First-principles data

With r2SCAN+rVV10, we obtain for potassium metazirconate (K2ZrO3) (C2/m, no. 12) a formation enthalpy of -2.74 eV per atom.
With r2SCAN, we obtain for Be3Cr2Si (P63/mmc, no. 194) a formation enthalpy of -0.20 eV per atom.
Calculations on CsBi(SO4)2 (P-3) with HSE06 yield a calculated minimum vertical gap between the valence and conduction bands of 6.09 eV.
With HSE06, we obtain for FLi4N (I41/a, no. 88) a calculated minimum vertical gap between the valence and conduction bands of 3.65 eV, a ρ of 1.77 g/cm^3 and a formation energy with respect to competing phases of 21 meV per atom.
Calculations on chromium(IV) oxide (CrO2) (I4/m, no. 87) with r2SCAN yield a net magnetic moment μ of 0.67 μB/atom. Experiment gives CrO2 (tetragonal, P42/mnm) a saturation moment per atom of 0.667 μB (low temperature).
With r2SCAN, we obtain for AgEuP (P63/mmc, no. 194) a largest local moment of 6.86 Bohr magnetons, a μ_0M_s of 1.23 T, a magnitude of the spin polarization at the Fermi level of 100 % and an energy gain of the FM state over the most stable alternative spin configuration of 9 meV per magnetic atom.
With PBE, we obtain for beryllium carbonate (BeCO3) (Pma2, no. 28) a calculated Eg of 5.85 eV.
With r2SCAN+U, we obtain for In2Ni5O20Si6 (P-1, no. 2) (remark: the magnetic order is undecided) a μ_0M_s of 0.07 T and an energy gain of the FM state over the most stable alternative spin configuration of -0.5 meV per magnetic atom.